First-principles data

Sc8RhTi31N40 (P4/m, tetragonal) was studied in r2SCAN meta-GGA, where its theoretical density equals 5.29 g/cm³, its energy above the convex hull of competing phases equals 44 meV atom⁻¹, its cohesive energy (E_coh) equals 6.59 eV/atom and its DOS at the Fermi level equals 0.38 per eV per atom. Within r2SCAN meta-GGA, ScAl9N10 (P3m1, trigonal) is found to have a theoretical density of 3.35 g/cm³, an energy above the convex hull of competing phases of 56 meV atom⁻¹ and a cohesive energy (E_coh) of 5.84 eV/atom. Within r2SCANh, Si16C15N (Pm, monoclinic) is found to have a theoretical density of 3.24 g/cm³ and an energy above the convex hull of competing phases of 65 meV atom⁻¹. Ca3As2S6 (P-1, triclinic) was studied in optB86b-vdW, where its theoretical density equals 2.94 g/cm³ and its energy above the convex hull of competing phases equals 117 meV atom⁻¹. Cs20Li2Cu8TiNb8MoTe40 (C2) was studied in r2SCAN meta-GGA, where its theoretical density equals 4.65 g/cm³, its energy above the convex hull of competing phases equals 15 meV atom⁻¹ and its cohesive energy (E_coh) equals 3.37 eV/atom. MnZn7In15Sn8BiSb32 (P1, triclinic) was studied in r2SCAN+rVV10, where its theoretical density equals 5.69 g/cm³, its energy above the convex hull of competing phases equals 30 meV atom⁻¹, its cohesive energy (E_coh) equals 2.84 eV/atom and its DOS at the Fermi level equals 0.02 per eV per atom. Within r2SCAN+rVV10, In3AlN4 (I-42m, tetragonal) is found to have a theoretical density of 6.34 g/cm³, an energy above the convex hull of competing phases of 33 meV atom⁻¹ and a cohesive energy (E_coh) of 4.36 eV/atom. Within r2SCAN+D4, LiBiO2(OH)2 (P21/c, monoclinic) is found to have a theoretical density of 6.01 g/cm³ and an energy above the convex hull of competing phases of 10 meV atom⁻¹. Within r2SCAN meta-GGA, Ti3GaN (Pm-3m) is found to have a theoretical density of 5.51 g/cm³, an energy above the convex hull of competing phases of 111 meV atom⁻¹, a cohesive energy (E_coh) of 5.40 eV/atom and a DOS at the Fermi level of 0.82 per eV per atom. Within r2SCAN meta-GGA, NbNi4IrCuTe2 (I-4m2, tetragonal) is found to have a theoretical density of 9.27 g/cm³, an energy above the convex hull of competing phases of 99 meV atom⁻¹, a cohesive energy (E_coh) of 4.70 eV/atom and a DOS at the Fermi level of 0.45 per eV per atom. Within r2SCAN meta-GGA, ScTaW2C4 (R-3m) is found to have a theoretical density of 12.20 g/cm³, an energy above the convex hull of competing phases of 143 meV atom⁻¹, a cohesive energy (E_coh) of 7.66 eV/atom and a DOS at the Fermi level of 0.26 per eV per atom. Within r2SCAN+rVV10, As2TeSe2 (Pnma) is found to have a theoretical density of 5.48 g/cm³ and a cohesive energy (E_coh) of 2.84 eV/atom. Li10Mg3Zn7N10 (Pmn21, orthorhombic) was studied in r2SCAN meta-GGA, where its theoretical density equals 4.19 g/cm³, its energy above the convex hull of competing phases equals 1 meV atom⁻¹ and its cohesive energy (E_coh) equals 3.14 eV/atom. Within r2SCAN+rVV10, MgHgSn2P4 (I-4) is found to have a theoretical density of 4.88 g/cm³, an energy above the convex hull of competing phases of 43 meV atom⁻¹ and a cohesive energy (E_coh) of 3.16 eV/atom. Within r2SCAN meta-GGA, Mg2RhCuSb2 (P-4m2, tetragonal) is found to have a theoretical density of 6.42 g/cm³, an energy above the convex hull of competing phases of 1 meV atom⁻¹, a cohesive energy (E_coh) of 3.44 eV/atom and a DOS at the Fermi level of 0.36 per eV per atom. Within r2SCAN meta-GGA, Ti3Tc3Co (Cmcm, orthorhombic) is found to have a theoretical density of 8.22 g/cm³, an energy above the convex hull of competing phases of 40 meV atom⁻¹, a cohesive energy (E_coh) of 5.82 eV/atom and a DOS at the Fermi level of 0.54 per eV per atom.